Relaxed structures from a DFT study of Be on Ga's site at the As core of the perfect 60° dislocation in GaAs (F-43m)

They can include metastable forms and reference structures, such as a clean host or a free molecule. Learned potentials proposed many of the starting structures, and made any amorphous part.

The defect in the dipole's cell (As288BeGa287, charge -1), relaxed in r2SCAN:
576
Lattice="18.9511 -19.7375 -0.8986 22.6495 19.7375 0.508 0 0 16.0337" pbc="T T T"
As 24.822 -0.432 -0.229
As 23.015 -3.71 0.012
Ga 18.33 -2.88 -0.003
Ga 25.319 -2.87 0.014
Ga 23.182 -6.174 0.141
As 16.095 -3.753 0.083
As 20.656 -16.863 0.209
Ga 23.042 -16.037 0.198
As 23.197 -13.566 0.235
Ga 25.564 -12.781 0.244
As 25.611 -10.284 0.229
Ga 20.932 -9.455 0.223
As 20.875 -6.994 0.163
As 27.958 -6.922 0.206
Ga 16.266 -6.192 0.223
As 30.336 -3.434 0.189
Ga 16.13 -16.035 0.27
As 16.279 -13.58 0.329
Ga 18.586 -12.743 0.266
As 18.626 -10.286 0.268
Ga 27.955 -9.444 0.268
Ga 30.299 -5.992 0.272
As 11.082 -0.63 0.335
Ga 14.07 -9.474 0.388
As 14.009 -7.053 0.391
Ga 11.621 -2.996 0.409
As 11.785 -10.283 0.514
Ga 32.876 -2.737 0.495
Ga 9.469 -6.351 0.62
As 7.159 -7.045 0.727
As 9.453 -3.971 0.739
As 40.438 -0.437 0.663
As 33.503 -0.315 0.739
Ga 35.917 0.448 0.695
As 36.464 2.871 0.84
Ga 5.175 -2.854 0.873
Ga 8.158 0.305 1.017
Ga 1.219 0.437 1.04
Ga 32.14 3.974 1.01
Ga 34.446 7.049 0.963
As 5.717 -0.444 1.067
As 8.825 2.734 1.133
As 29.903 3.114 1.146
As 32.133 6.362 1.062
As 11.314 5.996 1.246
Ga 27.561 7.079 1.242
Ga 29.814 10.287 1.166
Ga 11.345 3.436 1.255
Ga 13.645 6.918 1.323
As 13.656 9.443 1.274
As 27.522 9.498 1.259
Ga 15.999 10.271 1.348
Ga 25.332 13.593 1.342
Ga 25.442 3.745 1.413
As 18.401 6.151 1.406
As 25.313 6.19 1.354
Ga 20.706 6.982 1.403
As 20.667 9.444 1.377
Ga 22.972 10.283 1.352
As 23.027 12.739 1.382
As 16.063 12.76 1.354
Ga 18.424 13.558 1.397
As 25.504 16.041 1.421
As 14.431 -0.546 1.529
As 16.244 2.832 1.456
As 23.208 2.861 1.503
Ga 18.545 3.683 1.488
As 18.623 16.022 1.459
Ga 21.001 16.865 1.466
As 21.361 -0.442 1.748
Ga 16.659 0.381 1.662
Ga 23.616 0.421 1.732
As 28.274 -0.355 1.774
As 19.517 -3.718 2.024
Ga 21.792 -2.883 1.986
As 26.604 -3.657 2.063
Ga 14.923 -2.925 2.068
Ga 28.948 -2.77 2.122
Ga 30.27 0.906 2.064
Ga 19.548 -16.027 2.222
Ga 22.049 -12.74 2.24
As 22.097 -10.272 2.229
Ga 24.428 -9.46 2.223
As 17.42 -7.013 2.228
As 24.391 -6.981 2.161
Ga 19.698 -6.172 2.159
Ga 26.716 -6.138 2.186
As 17.207 -16.883 2.26
As 19.716 -13.567 2.263
Ga 15.185 -12.726 2.347
As 29.119 -10.32 2.293
Ga 17.486 -9.459 2.277
As 31.475 -6.886 2.307
As 15.2 -10.292 2.377
Ga 12.865 -6.252 2.411
As 12.737 -3.84 2.391
Ga 10.639 -9.51 2.54
Ga 33.853 -6.121 2.454
As 34.015 -3.635 2.506
As 10.609 -7.113 2.597
Ga 36.454 -2.861 2.57
As 36.975 -0.43 2.687
Ga 39.363 0.42 2.676
Ga 6.074 -6.202 2.757
Ga 8.46 -3.088 2.794
Ga 32.572 0.734 2.788
As 6.157 -3.774 2.857
Ga 35.466 3.793 2.864
As 35.542 6.216 2.946
As 2.278 -0.417 3.047
As 33.174 3.089 2.982
As 9.045 -0.72 3.083
Ga 4.664 0.429 3.07
As 5.214 2.859 3.106
Ga 7.665 3.61 3.131
Ga 30.997 7.121 3.09
As 30.965 9.522 3.148
Ga 28.76 3.908 3.168
As 7.764 6.106 3.161
As 28.718 6.315 3.229
Ga 10.141 6.884 3.229
As 12.664 2.702 3.301
As 24.112 9.458 3.349
Ga 12.486 10.317 3.257
Ga 26.393 10.31 3.28
As 26.425 12.744 3.33
Ga 13.138 0.229 3.417
As 26.597 2.916 3.423
Ga 14.981 3.631 3.419
As 14.875 6.12 3.352
As 21.88 6.16 3.412
Ga 17.201 6.964 3.396
Ga 24.158 7.009 3.362
As 17.177 9.443 3.361
Ga 19.506 10.264 3.381
As 19.571 12.73 3.399
Ga 21.901 13.566 3.396
Ga 24.437 16.89 3.441
As 19.761 2.857 3.518
Ga 22.034 3.704 3.492
As 22.099 16.023 3.462
As 17.893 -0.447 3.715
Ga 20.152 0.409 3.71
Ga 27.042 0.5 3.725
As 24.822 -0.432 3.779
As 23.015 -3.711 4.02
Ga 18.33 -2.88 4.005
Ga 25.319 -2.87 4.023
Ga 23.182 -6.176 4.15
As 16.094 -3.753 4.091
As 20.654 -16.862 4.22
Ga 23.039 -16.033 4.217
As 23.196 -13.563 4.246
As 25.61 -10.279 4.24
Ga 20.932 -9.456 4.231
As 20.875 -6.994 4.171
As 27.958 -6.921 4.215
Ga 16.265 -6.192 4.231
As 30.337 -3.433 4.198
Ga 16.13 -16.036 4.278
As 16.28 -13.581 4.336
Ga 25.561 -12.774 4.262
Ga 18.587 -12.743 4.275
As 18.627 -10.287 4.276
Ga 27.955 -9.443 4.279
Ga 30.299 -5.992 4.281
Ga 14.069 -9.472 4.395
As 14.007 -7.05 4.398
Ga 11.64 -3.015 4.426
As 11.13 -0.641 4.39
As 11.783 -10.28 4.523
Ga 32.878 -2.736 4.504
Ga 9.474 -6.361 4.633
As 7.161 -7.046 4.737
As 40.432 -0.437 4.674
As 33.506 -0.315 4.747
Ga 35.92 0.447 4.704
As 9.466 -3.981 4.759
As 36.465 2.871 4.848
Ga 5.175 -2.856 4.89
Ga 32.139 3.975 5.018
Ga 34.446 7.052 4.972
As 5.713 -0.441 5.084
Ga 8.145 0.325 5.081
Ga 1.208 0.439 5.058
As 8.827 2.741 5.149
As 32.132 6.363 5.071
As 29.903 3.114 5.154
Ga 29.814 10.286 5.175
Ga 11.357 3.443 5.271
As 11.315 5.999 5.257
Ga 13.648 6.92 5.333
Ga 27.561 7.079 5.251
As 13.656 9.444 5.283
As 27.522 9.498 5.268
Ga 25.442 3.745 5.421
As 18.402 6.152 5.415
As 25.313 6.19 5.362
Ga 20.707 6.983 5.412
As 20.668 9.444 5.385
Ga 15.999 10.271 5.357
Ga 22.972 10.283 5.361
As 23.027 12.739 5.391
As 16.063 12.761 5.363
Ga 18.423 13.558 5.407
Ga 25.333 13.591 5.352
As 25.504 16.041 5.432
As 14.441 -0.545 5.548
As 16.249 2.833 5.468
As 23.208 2.861 5.512
Ga 18.549 3.685 5.498
As 18.622 16.022 5.468
Ga 20.999 16.865 5.477
Ga 16.668 0.384 5.673
Ga 23.616 0.422 5.739
As 21.361 -0.441 5.756
As 28.274 -0.355 5.782
As 19.517 -3.718 6.031
Ga 21.792 -2.883 5.993
As 26.603 -3.656 6.071
Ga 14.928 -2.928 6.08
Ga 28.948 -2.77 6.13
Ga 30.27 0.907 6.075
Ga 19.548 -16.027 6.234
As 22.097 -10.272 6.239
Ga 24.428 -9.46 6.236
As 17.421 -7.014 6.235
As 24.391 -6.981 6.171
Ga 19.699 -6.172 6.167
Ga 26.716 -6.138 6.195
As 17.207 -16.883 6.27
As 19.716 -13.567 6.273
Ga 22.049 -12.74 6.253
As 29.119 -10.32 6.302
Ga 17.486 -9.46 6.285
As 31.475 -6.886 6.316
Ga 15.185 -12.726 6.355
As 15.2 -10.292 6.383
Ga 12.868 -6.256 6.424
As 12.744 -3.844 6.413
Ga 33.853 -6.121 6.463
As 34.015 -3.635 6.515
Ga 10.639 -9.509 6.552
As 10.609 -7.111 6.615
Ga 36.454 -2.861 6.58
As 36.975 -0.43 6.697
Ga 39.363 0.421 6.69
Ga 6.076 -6.2 6.767
Ga 8.465 -3.088 6.811
Ga 32.573 0.733 6.794
As 6.16 -3.772 6.871
Ga 35.466 3.793 6.872
As 33.174 3.089 6.99
As 35.542 6.216 6.953
As 9.043 -0.721 7.124
As 2.278 -0.416 7.057
Ga 4.664 0.43 7.095
As 5.215 2.86 7.12
Ga 30.997 7.122 7.099
Ga 7.667 3.608 7.158
Ga 28.76 3.908 7.176
As 7.765 6.105 7.173
As 28.718 6.315 7.238
Ga 10.141 6.885 7.244
As 30.965 9.522 7.158
As 12.665 2.703 7.315
Ga 12.486 10.318 7.267
Ga 26.394 10.311 7.289
As 26.426 12.745 7.34
Ga 13.137 0.229 7.43
As 26.597 2.916 7.432
Ga 14.981 3.632 7.429
As 14.876 6.121 7.362
As 21.88 6.161 7.421
Ga 17.201 6.965 7.405
Ga 24.159 7.01 7.371
As 17.178 9.444 7.37
As 24.112 9.458 7.358
Ga 19.506 10.265 7.39
As 19.571 12.73 7.408
Ga 21.901 13.566 7.405
As 19.762 2.858 7.528
Ga 22.035 3.704 7.501
As 22.099 16.023 7.471
Ga 24.438 16.89 7.453
As 17.897 -0.447 7.726
Ga 20.155 0.41 7.719
Ga 27.041 0.5 7.733
As 24.822 -0.432 7.788
As 23.015 -3.709 8.028
Ga 18.333 -2.881 8.014
Ga 25.319 -2.87 8.031
As 16.098 -3.755 8.102
As 20.656 -16.862 8.23
Ga 23.043 -16.037 8.235
Ga 20.931 -9.455 8.24
As 20.875 -6.994 8.18
As 27.958 -6.921 8.223
Ga 16.268 -6.194 8.24
Ga 23.182 -6.174 8.158
As 30.336 -3.433 8.206
Ga 16.129 -16.035 8.287
As 16.279 -13.58 8.345
As 23.197 -13.566 8.256
Ga 25.565 -12.782 8.279
Ga 18.586 -12.743 8.284
As 18.626 -10.286 8.284
As 25.611 -10.284 8.251
Ga 27.954 -9.444 8.289
Ga 30.299 -5.992 8.289
Ga 14.071 -9.476 8.404
As 14.011 -7.055 8.408
Ga 11.639 -3.011 8.444
As 11.135 -0.635 8.42
As 11.786 -10.284 8.531
Ga 32.876 -2.736 8.512
Ga 9.472 -6.346 8.649
As 7.162 -7.042 8.748
As 40.439 -0.436 8.685
Ga 35.917 0.448 8.712
As 9.461 -3.964 8.786
As 33.503 -0.315 8.755
Ga 5.177 -2.85 8.905
As 36.464 2.871 8.856
Ga 32.14 3.974 9.026
Ga 34.446 7.049 8.979
As 5.721 -0.44 9.098
Ga 1.22 0.438 9.076
As 32.133 6.362 9.079
Ga 8.173 0.298 9.153
As 8.829 2.732 9.166
As 29.903 3.114 9.162
Ga 29.815 10.29 9.185
Ga 11.347 3.44 9.283
As 11.314 5.998 9.267
Ga 13.645 6.919 9.342
Ga 27.562 7.081 9.26
As 13.656 9.444 9.292
As 27.523 9.5 9.277
Ga 25.443 3.746 9.43
As 18.402 6.152 9.424
As 25.313 6.191 9.371
Ga 20.707 6.983 9.42
As 20.668 9.445 9.394
Ga 15.999 10.271 9.366
Ga 22.972 10.284 9.37
As 23.028 12.739 9.4
As 16.063 12.761 9.372
Ga 18.424 13.558 9.416
Ga 25.333 13.594 9.361
As 25.507 16.043 9.442
As 16.245 2.833 9.479
As 23.208 2.862 9.521
Ga 18.546 3.685 9.507
As 18.623 16.023 9.477
Ga 21.001 16.866 9.487
As 14.445 -0.545 9.555
Ga 16.67 0.384 9.683
Ga 23.617 0.422 9.749
As 21.362 -0.441 9.766
As 28.274 -0.355 9.791
As 19.518 -3.717 10.041
Ga 21.793 -2.882 10.002
As 26.603 -3.656 10.08
Ga 14.927 -2.928 10.088
Ga 28.948 -2.769 10.138
Ga 30.269 0.906 10.082
Ga 19.548 -16.026 10.242
As 22.097 -10.272 10.247
Ga 24.428 -9.458 10.243
As 17.421 -7.014 10.245
As 24.39 -6.98 10.178
Ga 19.699 -6.172 10.176
Ga 26.716 -6.138 10.203
As 17.206 -16.883 10.277
As 19.716 -13.566 10.281
Ga 22.049 -12.74 10.261
As 29.118 -10.322 10.311
Ga 17.486 -9.459 10.294
As 31.475 -6.887 10.324
Ga 15.185 -12.727 10.364
As 15.201 -10.292 10.393
Ga 12.87 -6.258 10.432
As 12.746 -3.848 10.424
Ga 33.852 -6.122 10.471
As 34.014 -3.635 10.523
Ga 10.64 -9.512 10.558
As 10.612 -7.116 10.62
Ga 36.453 -2.861 10.588
As 36.973 -0.43 10.704
Ga 39.36 0.421 10.696
Ga 6.076 -6.193 10.777
Ga 8.456 -3.033 10.832
Ga 32.572 0.734 10.804
As 6.163 -3.768 10.884
Ga 35.466 3.793 10.881
As 33.173 3.089 10.999
As 35.542 6.215 10.962
As 2.298 -0.417 11.072
Ga 4.701 0.413 11.136
As 5.225 2.851 11.129
Ga 30.997 7.121 11.107
Ga 7.689 3.58 11.2
Ga 28.76 3.908 11.185
As 7.768 6.087 11.186
As 28.718 6.315 11.246
As 30.965 9.521 11.165
As 8.937 -0.67 11.267
As 12.652 2.702 11.327
Ga 10.138 6.88 11.256
Ga 12.485 10.316 11.275
Ga 26.394 10.313 11.298
As 26.428 12.746 11.348
Ga 13.114 0.226 11.422
As 26.597 2.916 11.44
Ga 14.969 3.629 11.439
As 14.873 6.119 11.37
As 21.881 6.161 11.429
Ga 17.199 6.964 11.414
Ga 24.159 7.01 11.379
As 17.177 9.443 11.379
As 24.113 9.459 11.366
Ga 19.506 10.264 11.398
As 19.572 12.73 11.417
Ga 21.902 13.567 11.414
As 19.762 2.858 11.537
Ga 22.034 3.705 11.509
As 22.102 16.024 11.48
Ga 24.442 16.894 11.465
As 17.895 -0.446 11.736
Ga 20.153 0.41 11.729
Ga 27.042 0.5 11.742
As 24.822 -0.432 11.797
As 23.015 -3.709 12.037
Ga 18.332 -2.88 12.023
Ga 25.319 -2.87 12.04
As 16.097 -3.753 12.112
As 20.656 -16.864 12.237
Ga 23.045 -16.038 12.234
Ga 20.931 -9.455 12.248
As 20.875 -6.993 12.189
As 27.958 -6.921 12.231
Ga 16.267 -6.192 12.249
Ga 23.182 -6.174 12.167
As 30.336 -3.433 12.215
Ga 16.129 -16.035 12.295
As 23.198 -13.566 12.262
Ga 25.565 -12.777 12.277
Ga 18.586 -12.742 12.292
As 18.626 -10.286 12.293
As 25.61 -10.281 12.256
Ga 27.955 -9.443 12.295
Ga 30.299 -5.992 12.297
As 16.279 -13.58 12.354
Ga 14.07 -9.475 12.414
As 14.011 -7.054 12.419
Ga 11.627 -3 12.442
As 11.113 -0.632 12.413
As 11.785 -10.283 12.539
Ga 32.876 -2.736 12.52
Ga 9.472 -6.353 12.65
As 40.433 -0.437 12.691
Ga 35.918 0.448 12.72
As 7.162 -7.046 12.754
As 9.458 -3.976 12.779
As 33.504 -0.315 12.763
Ga 5.196 -2.8 12.908
As 36.464 2.871 12.865
Ga 32.139 3.974 13.035
Ga 34.446 7.049 12.988
As 5.862 -0.422 13.101
Be 8.151 0.314 13.115
Ga 1.213 0.436 13.074
As 32.133 6.362 13.088
As 8.807 2.583 13.168
As 29.903 3.113 13.171
Ga 29.814 10.288 13.192
Ga 11.277 3.402 13.28
As 11.307 5.976 13.272
Ga 13.635 6.909 13.349
Ga 27.561 7.079 13.268
As 13.653 9.438 13.299
As 27.522 9.498 13.285
Ga 25.442 3.745 13.438
As 18.402 6.152 13.432
As 25.313 6.19 13.379
Ga 20.707 6.984 13.428
As 20.669 9.446 13.402
Ga 15.995 10.268 13.373
Ga 22.974 10.287 13.378
As 23.033 12.744 13.408
As 16.061 12.759 13.38
Ga 18.422 13.557 13.423
Ga 25.34 13.604 13.369
As 25.527 16.054 13.448
As 16.245 2.832 13.484
As 23.208 2.861 13.529
Ga 18.545 3.684 13.515
As 18.622 16.022 13.485
Ga 20.999 16.865 13.493
As 14.434 -0.544 13.557
Ga 16.66 0.382 13.69
As 21.361 -0.441 13.775
As 28.274 -0.355 13.799
Ga 23.616 0.422 13.757
As 19.518 -3.717 14.05
Ga 21.792 -2.882 14.011
As 26.603 -3.656 14.088
Ga 14.922 -2.923 14.096
Ga 28.948 -2.77 14.147
Ga 30.269 0.906 14.094
Ga 19.547 -16.027 14.247
Ga 24.428 -9.458 14.249
As 24.39 -6.98 14.187
Ga 19.699 -6.172 14.185
Ga 26.716 -6.138 14.211
As 17.206 -16.883 14.286
As 19.716 -13.566 14.289
Ga 22.049 -12.74 14.265
As 22.097 -10.272 14.255
As 29.118 -10.323 14.317
Ga 17.486 -9.459 14.302
As 17.421 -7.013 14.254
As 31.475 -6.887 14.332
Ga 15.185 -12.727 14.373
As 15.201 -10.293 14.402
Ga 12.866 -6.253 14.439
As 12.739 -3.842 14.424
Ga 33.852 -6.122 14.479
As 34.014 -3.636 14.531
Ga 10.639 -9.511 14.567
As 10.611 -7.115 14.625
Ga 36.453 -2.861 14.596
As 36.973 -0.43 14.713
Ga 39.36 0.421 14.704
Ga 6.075 -6.194 14.781
Ga 8.456 -3.036 14.818
Ga 32.573 0.733 14.811
As 6.162 -3.769 14.878
Ga 35.466 3.793 14.889
As 9.018 -0.66 15
As 33.174 3.089 15.007
As 35.542 6.215 14.971
As 2.296 -0.418 15.066
Ga 4.697 0.411 15.058
As 5.223 2.85 15.131
Ga 7.685 3.584 15.122
Ga 30.997 7.121 15.116
Ga 28.76 3.908 15.193
As 7.767 6.09 15.181
As 30.965 9.521 15.173
As 12.651 2.702 15.316
As 28.718 6.314 15.254
Ga 10.138 6.879 15.25
Ga 12.485 10.316 15.282
Ga 26.393 10.312 15.305
Ga 13.112 0.229 15.431
As 26.597 2.916 15.448
Ga 14.968 3.629 15.441
As 14.872 6.118 15.376
As 21.88 6.161 15.437
Ga 17.198 6.963 15.421
Ga 24.158 7.01 15.387
As 17.177 9.443 15.386
As 24.112 9.458 15.374
Ga 19.505 10.264 15.406
As 19.571 12.73 15.424
As 26.427 12.745 15.355
Ga 21.902 13.567 15.42
As 19.761 2.857 15.544
Ga 22.034 3.704 15.517
As 22.102 16.023 15.486
Ga 24.441 16.893 15.462
As 17.893 -0.447 15.742
Ga 20.151 0.409 15.736
Ga 27.041 0.5 15.751
